crystal & space group & system & functional & substitution energy [eV] \\
\hline
zinc-blende cadmium sulfide & F-43m, cubic & Ge incorporated on the S sublattice (Ge_S), 1/16 substitution & DFT (PBEsol) & 3.87 \\